Calculations on Tb5S7 (C2/m) with r²SCAN yield a heat of formation of -2.40 eV atom⁻¹.
With r²SCAN, we obtain for Ba₂Pt₆BP (R-3m) a heat of formation of -0.74 eV atom⁻¹.
Calculations on Ta₃V₇Si₆ (P-62m) with r²SCAN yield a heat of formation of -0.63 eV atom⁻¹.
Calculations on Ta₆RhIr (Pm-3) with r²SCAN yield a heat of formation of -0.45 eV atom⁻¹.
With r²SCAN, we obtain for L12 NbZn₃ a heat of formation of -0.20 eV atom⁻¹.
With r²SCAN, we obtain for ScZr3Co4 (Pmmm) a heat of formation of -0.33 eV atom⁻¹.
Calculations on Cs₈Ni₃O₈ (C2/m) with r2SCAN+U+rVV10 yield a heat of formation of -1.26 eV atom⁻¹.
With r²SCAN, we obtain for Sr4AlSi3 (Pmm2) a heat of formation of -0.48 eV atom⁻¹.
With r²SCAN, we obtain for Pt3In2Ge (Cmcm) a heat of formation of -0.61 eV atom⁻¹.
With r²SCAN, we obtain for CoIrSn₄ (P4/mmm) a heat of formation of -0.11 eV atom⁻¹.
Calculations on VNi₉Sn₂ (P4/mmm) with r²SCAN yield a heat of formation of -0.16 eV atom⁻¹.
With r²SCAN, we obtain for Sr₂Pd₃Ge₂ (C2/m) a heat of formation of -0.71 eV atom⁻¹.
With r²SCAN, we obtain for CsTcH2F8 (P-1) a heat of formation of -2.30 eV atom⁻¹.
With r²SCAN, we obtain for WCoB (Pnma) a heat of formation of -0.37 eV atom⁻¹.
Calculations on Na₂LiIrBr₆ (R3) with r2SCAN+rVV10 yield a heat of formation of -1.17 eV atom⁻¹.
Calculations on Mn₅Co₆Sb (Immm) with r²SCAN yield a heat of formation of -0.14 eV atom⁻¹.
With r2SCAN+U, we obtain for CaUNbO6 (P-31c) a heat of formation of -3.32 eV atom⁻¹.
Calculations on Na₂TlGaSe₄ (I-42m) with r2SCAN+rVV10 yield a heat of formation of -0.83 eV atom⁻¹.
With r2SCAN+U, we obtain for chromium(III) tantalate (C2/m) a heat of formation of -2.86 eV atom⁻¹.
Calculations on HfTaCo₂Ir₂Zn₂ (P-4m2) with r²SCAN yield a heat of formation of -0.50 eV atom⁻¹.
With r2SCAN+rVV10, we obtain for Ba3Sb4 (Fdd2) a heat of formation of -1.10 eV atom⁻¹.
With r²SCAN, we obtain for LaCo₆Si₆ (P6/mmm) a heat of formation of -0.29 eV atom⁻¹.
With r2SCAN+rVV10, we obtain for CsBa2LaBr8 (Pmmm) a heat of formation of -2.33 eV atom⁻¹.
With r2SCAN+U, we obtain for TlCdMoF₆ (P-31c) a heat of formation of -2.48 eV atom⁻¹.
With r²SCAN, we obtain for Y10RhCd3 (P63/mmc) a heat of formation of -0.35 eV atom⁻¹.
Calculations on Cu5GaP (P4/mmm) with r²SCAN yield a heat of formation of -0.08 eV atom⁻¹.
With r2SCAN+rVV10, we obtain for Ag₂OsBr₆ (R-3) a heat of formation of -0.31 eV atom⁻¹.
Calculations on LiTlSn₂Br₆ (R3) with r2SCAN+rVV10 yield a heat of formation of -0.98 eV atom⁻¹.
Calculations on Ni5Ge2 (C2/c) with r²SCAN yield a heat of formation of -0.15 eV atom⁻¹.
Calculations on Sc₂Rh₅Ga (Pbam) with r²SCAN yield a heat of formation of -0.82 eV atom⁻¹.
Calculations on ScPaS4 (C2/m) with r2SCAN+rVV10 yield a heat of formation of -1.91 eV atom⁻¹.
Calculations on Zr2TiNb (Fm-3m) with r²SCAN yield a heat of formation of 0.08 eV atom⁻¹.